{"formula": "Gd2HgO4", "sg": "C2/m, No. 12", "xc": "r2SCAN", "remark": "the magnetic order is undecided", "site magnetic moment (max.) [μ_B]": 6.85, "magnetic polarization J [T]": 0.00, "energy by which FM order is favored over the best competing order [meV per magnetic atom]": -3}